{"formula": "TiMn2Ga", "sg": "Fm-3m, no. 225", "xc": "DFT-PBEsol", "remark": "doubtful", "magnetization M [μB per atom]": 0.73}
{"formula": "Tb2B", "sg": "R-3m", "xc": "DFT-PBEsol", "magnetization M [μB per atom]": 4.38}
{"formula": "ZrFeIrIn", "sg": "F-43m, no. 216", "case": "on the lattice of TiFeIrIn", "xc": "SCAN", "magnetization M [μB per atom]": 0.00}
{"formula": "Mn2InAl", "sg": "P4/mmm", "case": "on the lattice of Mn2InGa", "xc": "rev-vdW-DF2", "magnetization M [μB per atom]": 1.21}
{"formula": "L12-ordered CrPt3", "xc": "WC", "magnetization M [μB per atom]": 0.69, "experiment": "saturation moment per atom 0.545 μB (Cu3Au type, 0 K, ordered state)"}
{"formula": "Sc2V2O7", "sg": "C2/m, no. 12", "xc": "HISS", "magnetization M [μB per atom]": 0.18}
{"formula": "VS2", "sg": "R-3m, no. 166", "xc": "TM", "magnetization M [μB per atom]": 0.24}
{"formula": "LaCo4Ga", "sg": "Cmmm, no. 65", "xc": "DFT (r2SCAN)", "magnetization M [μB per atom]": 1.05}